Computed values

Calculations on Se substituting for Cl in K2PdCl6 [Fm-3m] (1 in 24) with r2SCAN (remark: doubtful) yield a net spin moment of the cell of 1 μB and a largest spin moment on one atom of 0.701 μB.